Calculated properties

Formula, Space group, Case, Functional, Specific surface energy [J/m^2]
PbZrO4 (111) surface, "P2/c, No. 13", -, r²SCAN, 1.06
Nb3Cr3N (331) surface, "Fd-3m, No. 227", spin-restricted, GGA-PBEsol, 3.08
Ni2Pd (114) surface, "I41/amd, No. 141", -, r²SCAN, 1.86
AgMg2GaTe4 (001) surface, "I-4, No. 82", -, r²SCAN, 0.41